Calculations on a vacancy of Si in ZrSiO4 in I41/amd (charge -3, spin 1/2, about Cs symmetry, nucleus: Si with 4 O at 1.62 to 1.63 Å, 3.74 Å from the atom with the most spin) with HSE06 (remark: this charge is never the stable one; the isotropic part lacks core polarization) yield a principal ²⁹Si hyperfine value (smallest in size) of -21.9 MHz, a principal ²⁹Si hyperfine value (middle in size) of -22.2 MHz and a principal ²⁹Si hyperfine value (largest in size) of -30.3 MHz.
Calculations on a C atom (in CH4GaO; bonded to 3 H and Ga) of the adsorbed product of the step O-GaMe2* + H2O → O-GaMe(OH)* + CH4 (earlier: GaMe3 binds at O-H and loses Me as CH4) on amorphous InGaZnO4 with 6.9 OH per nm² (coverage 0.86 per nm²) with r2SCAN ΔSCF on r2SCAN+rVV10 geometries (remark: not checked against measurements; one small patch, and a learned potential made the glass; the surface is metastable, as it has a lower form; the product may have lower forms) yield a core-level C 1s binding-energy shift (relative to C bonded to 3 H and Ga in gaseous GaMe3) of -0.12 eV, an initial-state part of the C 1s shift (relative to C bonded to 3 H and Ga in gaseous GaMe3) of 0.74 eV and a final-state (screening) part of the C 1s shift (relative to C bonded to 3 H and Ga in gaseous GaMe3) of -0.86 eV.
Calculations on XeF₂ adsorbed on the α-cristobalite SiO₂ (101) surface with 2.4 OSiMe3 nm⁻² and 2.4 OH nm⁻² (coverage 0.61 per nm², reacted: split into Xe (unbound), F (on Si) and CH3F (with CH3 from the surface, unbound), 2 Xe-F bonds opened) with RPBE-D3//r2SCAN+rVV10 (remark: not checked against measurements; one of several forms of this termination; other products may be lower) yield a reactive adsorption energy from the gas (negative if exothermic) of -4.97 eV.
With HSE06-D3(BJ)//r2SCAN+rVV10, we obtain for the reaction H2(g) + Br* → H* + HBr(g) (exchange with a surface group; the two bonds swap partners) at a surface Si atom on Br-covered Si(111) (1.15 nm² surface cell) (remark: not checked against measurements) a reaction energy (from the separated reactants to the separated products) of 0.76 eV, a reaction energy (from the separated reactants to the adsorbed products, before desorption) of 0.48 eV and a desorption energy of the gaseous product of 0.29 eV.
With binary-encounter-Bethe (BEB) theory on Hartree-Fock orbitals with an ωB97M-V threshold, we obtain for gaseous InCl2(OH2) (name: aquadichloroindium) (remark: not checked against measurements) a total electron-impact ionization cross section at 10 eV of 0.169 Å², a total electron-impact ionization cross section at 12 eV of 0.414 Å², a total electron-impact ionization cross section at 15 eV of 2.06 Å², a total electron-impact ionization cross section at 20 eV of 4.83 Å², a total electron-impact ionization cross section at 30 eV of 8.42 Å² and a total electron-impact ionization cross section at 50 eV of 11.5 Å².
Calculations on an isolated system of one neutral copper atom and one neutral technetium atom (lowest state found, head-on (180° c.m. scattering), c.m. energies) with scalar-relativistic r2SCAN (remark: not checked against measurements; r2SCAN's free Tc atom has a configuration that isn't the lowest in CCSD(T)) yield a distance of closest approach (at 1 eV) of 1.794 Å, a distance of closest approach (at 3 eV) of 1.695 Å, a distance of closest approach (at 10 eV) of 1.514 Å, a distance of closest approach (at 30 eV) of 1.291 Å, a distance of closest approach (at 100 eV) of 1.036 Å and a distance of closest approach (at 300 eV) of 0.814 Å.
With r²SCAN, we obtain for hexagonal Si₃N₄ in P6₃/m (isostructural with β-Si₃N₄, under isotropic in-plane tensile strain parallel to (10-10), unconstrained in the perpendicular direction) a volume change (at 12% biaxial strain) of 14.8 %, a volume change (at 13% biaxial strain) of 15.8 % and a volume change (at 13.5% biaxial strain) of 15.8 %.
Calculations on a freestanding Hf₀.₅Zr₀.₅O₂ membrane with (101) faces and 7 cation layers, derived from the centrosymmetric Pbcn polymorph (orientation given in the axes of a 4.9 × 5.7 × 5.2 Å cell, Hf planes alternating with Zr planes, both faces clean) with r2SCAN+rVV10 (remark: not checked against measurements) yield a surface stress along the cell's 5.69 Å edge (positive if tensile) of 2.85 N/m, a surface stress perpendicular to the cell's 5.69 Å edge (positive if tensile) of 5.75 N/m and a magnitude of the shear surface stress along the cell's 5.69 Å edge of 0.00 N/m.